crystal; system; theory; remark; energy of the initial state relative to the neutral passivated site alone and H2 in the gas [eV]
an N dangling bond (backed by two Si) near the interface of Si3N4 on the polar faces of Al0.25Ga0.75N; 2.4 Å into the amorphous Si3N4 from interface 2, the N face, (000-1), of Al0.25Ga0.75N against Si3N4, total charge 0, reaction: N-H + H′2 → N-H′ + HH′; r2SCAN; "one path at one site in one model; an end point may not be fully relaxed; not checked against measurements"; 0.35